First-principles data

Within HSE06 on r2SCAN geometries, a Ga atom (bonded to 4 O at 1.82 to 1.91 Å) (the lower in coupling of 2 such) in amorphous InGaZnO_x (In/Ga/Zn molar ratio 2/3/1) (non-defective cell, melt-quench realization 7) (remark: such values missed their lab check; a learned potential made the glass) is found to have a ⁷¹Ga quadrupolar coupling constant C_Q of -12.8 MHz. Within r2SCAN meta-GGA, a Ga atom (bonded to 4 O; 3.86 Å from the defect) at interstitial H (charge +1; as a hydroxyl; nearest metals Zn at 2.5 Å, Zn at 2.5 Å, Ga at 2.5 Å, In at 2.7 Å and In at 3.2 Å) in amorphous InGaZnO_x (In/Ga/Zn molar ratio 2/1/2) (remark: such values missed their lab check; a learned potential made the glass) is found to have a ⁷¹Ga quadrupolar coupling constant C_Q of 9.4 MHz and an electric-field-gradient (EFG) asymmetry η of 0.58. A Ga atom (bonded to 4 O; 2.85 Å from the defect) at interstitial H (charge -1; as H on metal; nearest metals Ga at 1.5 Å, Ga at 2.5 Å, Ga at 2.8 Å, Ga at 2.9 Å and Ga at 2.9 Å) in Ga-Zn-O in the amorphous phase (Ga:Zn at. ratio 5:1) was studied in HSE06 on r2SCAN geometries (remark: such values missed their lab check; a learned potential made the glass; usually not the lowest form at this charge; includes a lasting rearrangement of the glass), where its ⁷¹Ga quadrupolar coupling constant C_Q equals -22.9 MHz. Within r2SCAN meta-GGA, a Ga atom (bonded to 4 O at 1.84 to 1.87 Å) in amorphous Ga-Zn oxide (Ga:Zn = 1:2) (defect-free, quenched sample 4) (remark: such values missed their lab check; a learned potential made the glass) is found to have a ⁷¹Ga quadrupolar coupling constant C_Q of 10.0 MHz and an electric-field-gradient (EFG) asymmetry η of 0.36. Within HSE06 on r2SCAN geometries, a Ga atom (bonded to 4 O; 3.04 Å from the defect) at an O vacancy holding one H (charge -1; as H on metal; the missing O was bonded to 4 Zn; nearest metals Zn at 1.6 Å, Zn at 1.8 Å, Zn at 1.8 Å, Zn at 2.5 Å and Zn at 3.4 Å) in Ga-Zn-O in the amorphous phase (Ga:Zn at. ratio 1:5) (remark: such values missed their lab check; a learned potential made the glass; metals trap two of the electrons, and in HSE06 such forms are almost never as stable as charge +1) is found to have a ⁷¹Ga quadrupolar coupling constant C_Q of 18.7 MHz. A Ga atom (neighbours O at 1.79, 1.80, 1.85 and 1.95 Å; nearest metal Ga at 2.73 Å; 2.97 Å from the defect) at interstitial H (charge +1; as a hydroxyl; nearest metals Ga at 2.4 Å, In at 2.6 Å, Ga at 2.7 Å, Ga at 2.9 Å and Ga at 3.0 Å) in amorphous In-Ga oxide (In:Ga = 1:5) was studied in HSE06 on r2SCAN geometries (remark: such values missed their lab check; a learned potential made the glass), where its ⁷¹Ga quadrupolar coupling constant C_Q equals 25.9 MHz and its electric-field-gradient (EFG) asymmetry η equals 0.57. Within LAK on r2SCAN geometries, a Ga atom (bonded to 4 O; 3.45 Å from the defect) at interstitial H (charge +1; as a hydroxyl; nearest metals Ga at 2.4 Å, Ga at 2.4 Å, Ga at 2.5 Å, Ga at 2.5 Å and Ga at 2.6 Å) in amorphous Ga2O3 (remark: such values missed their lab check; a learned potential made the glass; the sign means little, as η is near 1) is found to have a ⁷¹Ga quadrupolar coupling constant C_Q of 18.8 MHz. A Ga atom (bonded to 4 O at 1.82 to 1.91 Å) (the 3rd highest in coupling of 3 such) in In-Ga-O in the amorphous phase (In:Ga at. ratio 1:1) (non-defective cell, melt-quench realization 6) was studied in r2SCAN meta-GGA (remark: such values missed their lab check; a learned potential made the glass), where its ⁷¹Ga quadrupolar coupling constant C_Q equals -11.8 MHz and its electric-field-gradient (EFG) asymmetry η equals 0.63. A Ga atom (bonded to 4 O; 3.78 Å from the defect) at interstitial H (charge -1; as H on metal; nearest metals Zn at 1.6 Å, Ga at 1.7 Å, Zn at 3.0 Å, Ga at 3.2 Å and In at 3.3 Å) in amorphous InGaZnO4 generated with a cooling rate of 3 K/ps was studied in r2SCAN meta-GGA (remark: such values missed their lab check; a learned potential made the glass; usually not the lowest form at this charge), where its ⁷¹Ga quadrupolar coupling constant C_Q equals -12.8 MHz and its electric-field-gradient (EFG) asymmetry η equals 0.68. A Ga atom (bonded to 5 O at 1.87 to 2.05 Å) in amorphous InGaZnO_x (In/Ga/Zn molar ratio 3/1/1) (non-defective cell, melt-quench realization 7) was studied in HSE06 on r2SCAN geometries (remark: such values missed their lab check; a learned potential made the glass), where its ⁷¹Ga quadrupolar coupling constant C_Q equals 15.5 MHz. Within HSE06 on r2SCAN geometries, a Ga atom (neighbours O at 1.81, 1.84 and 1.85 Å; H at 1.69 Å; nearest metal Zn at 2.87 Å; 1.69 Å from the defect) at an O vacancy with one H 3.4 Å away (charge -1; as H on metal; the missing O was bonded to 1 Ga and 3 Zn; the metals nearest to the vacant site are Zn at 1.5 Å, Ga at 1.6 Å, Zn at 2.8 Å, Zn at 3.3 Å and Zn at 3.4 Å) in amorphous InGaZnO_x (In/Ga/Zn molar ratio 1/1/2) (remark: such values missed their lab check; a learned potential made the glass; metals trap two of the electrons, and in HSE06 such forms are almost never as stable as charge +1; the sign means little, as η is near 1) is found to have a ⁷¹Ga quadrupolar coupling constant C_Q of -17.1 MHz and an electric-field-gradient (EFG) asymmetry η of 0.93. Within HSE06 on r2SCAN geometries, a Ga atom (bonded to 4 O at 1.81 to 1.93 Å) in In-Ga-O in the amorphous phase (In:Ga at. ratio 1:2) (non-defective cell, melt-quench realization 8) (remark: such values missed their lab check; a learned potential made the glass) is found to have a ⁷¹Ga quadrupolar coupling constant C_Q of -27.7 MHz. Within LAK on r2SCAN geometries, a Ga atom (bonded to 5 O; 3.14 Å from the defect) at interstitial H (charge -1; as a hydroxyl; nearest metals In at 2.5 Å, In at 2.6 Å, In at 2.7 Å, Ga at 2.8 Å and Ga at 3.1 Å) in In-Ga-O in the amorphous phase (In:Ga at. ratio 2:1) (remark: such values missed their lab check; a learned potential made the glass; metals trap two of the electrons, and in HSE06 such forms are almost never as stable as charge +1; includes a lasting rearrangement of the glass) is found to have a ⁷¹Ga quadrupolar coupling constant C_Q of 15.6 MHz. Within r2SCAN meta-GGA, a Ga atom (neighbours O at 1.86, 1.90 and 1.90 Å; H at 1.55 Å; nearest metal Ga at 2.77 Å; 1.55 Å from the defect) at interstitial H (charge -1; as H on metal; nearest metals Ga at 1.5 Å, Zn at 2.4 Å, Ga at 2.5 Å, Ga at 2.9 Å and Ga at 3.3 Å) in Ga-Zn-O in the amorphous phase (Ga:Zn at. ratio 2:1) (remark: such values missed their lab check; a learned potential made the glass; usually not the lowest form at this charge) is found to have a ⁷¹Ga quadrupolar coupling constant C_Q of -27.0 MHz and an electric-field-gradient (EFG) asymmetry η of 0.40. Within r2SCAN meta-GGA, a Ga atom (bonded to 4 O at 1.82 to 1.88 Å) (the 2nd highest in coupling of 3 such) in Ga-Zn-O in the amorphous phase (Ga:Zn at. ratio 1:1) (non-defective cell, melt-quench realization 5) (remark: such values missed their lab check; a learned potential made the glass) is found to have a ⁷¹Ga quadrupolar coupling constant C_Q of 8.2 MHz and an electric-field-gradient (EFG) asymmetry η of 0.58. Within HSE06 on r2SCAN geometries, a Ga atom (bonded to 4 O; 2.78 Å from the defect) at an O vacancy holding one H (charge -1; as H on metal; the missing O was bonded to 1 In, 2 Ga and 1 Zn; nearest metals Zn at 2.1 Å, In at 2.2 Å, Ga at 2.2 Å, Ga at 2.8 Å and Zn at 3.1 Å) in amorphous InGaZnO_x (In/Ga/Zn molar ratio 1/4/1) (remark: such values missed their lab check; a learned potential made the glass; it may ionize in a larger cell; metals trap two of the electrons, and in HSE06 such forms are almost never as stable as charge +1) is found to have a ⁷¹Ga quadrupolar coupling constant C_Q of 18.5 MHz. Within LAK on r2SCAN geometries, a Ga atom (bonded to 4 O; to 5 O without the defect; 2.16 Å from the defect) at an O vacancy (charge 0; the missing O was bonded to 2 In and 1 Ga; nearest metals In at 1.5 Å, In at 1.8 Å, Ga at 2.2 Å, In at 3.6 Å and Ga at 3.7 Å) in amorphous InGaZnO_x (In/Ga/Zn molar ratio 3/2/1) (remark: such values missed their lab check; a learned potential made the glass; the structure isn't a minimum in HSE06) is found to have a ⁷¹Ga quadrupolar coupling constant C_Q of 18.9 MHz. Within LAK on r2SCAN geometries, a Ga atom (bonded to 5 O; to 4 O without the defect; 3.81 Å from the defect) at an O vacancy with one H 2.9 Å away (charge -1; as H on metal; the missing O was bonded to 1 Ga and 3 Zn; the metals nearest to the vacant site are Zn at 1.7 Å, Ga at 1.7 Å, Zn at 1.7 Å, Zn at 2.6 Å and Zn at 2.9 Å) in amorphous InGaZnO_x (In/Ga/Zn molar ratio 1/3/6) (remark: such values missed their lab check; a learned potential made the glass; metals trap two of the electrons, and in HSE06 such forms are almost never as stable as charge +1) is found to have a ⁷¹Ga quadrupolar coupling constant C_Q of 15.5 MHz. A Ga atom (bonded to 4 O; to 5 O without the defect; 2.25 Å from the defect) at an O vacancy (charge 0; the missing O was bonded to 1 In, 2 Ga and 1 Zn; nearest metals In at 1.6 Å, Ga at 2.0 Å, Zn at 2.1 Å, Ga at 2.2 Å and Zn at 3.6 Å) in amorphous InGaZnO_x (In/Ga/Zn molar ratio 1/3/2) was studied in r2SCAN meta-GGA (remark: such values missed their lab check; a learned potential made the glass), where its ⁷¹Ga quadrupolar coupling constant C_Q equals 22.5 MHz and its electric-field-gradient (EFG) asymmetry η equals 0.81. A Ga atom (bonded to 4 O; 3.10 Å from the defect) at interstitial H (charge +1; as a hydroxyl; nearest metals Ga at 2.3 Å, In at 2.6 Å, In at 2.8 Å, Ga at 3.1 Å and In at 3.2 Å) in amorphous InGaZnO_x (In/Ga/Zn molar ratio 2/1/1) was studied in r2SCAN meta-GGA (remark: such values missed their lab check; a learned potential made the glass; includes a lasting rearrangement of the glass), where its ⁷¹Ga quadrupolar coupling constant C_Q equals -9.9 MHz and its electric-field-gradient (EFG) asymmetry η equals 0.61. A Ga atom (bonded to 4 O; 3.15 Å from the defect) at interstitial H (charge -1; as H on metal; nearest metals Zn at 1.6 Å, Zn at 1.8 Å, Zn at 2.7 Å, Zn at 3.0 Å and Ga at 3.1 Å) in amorphous InGaZnO_x (In/Ga/Zn molar ratio 1/1/4) was studied in r2SCAN meta-GGA (remark: such values missed their lab check; a learned potential made the glass; usually not the lowest form at this charge), where its ⁷¹Ga quadrupolar coupling constant C_Q equals -10.7 MHz and its electric-field-gradient (EFG) asymmetry η equals 0.81.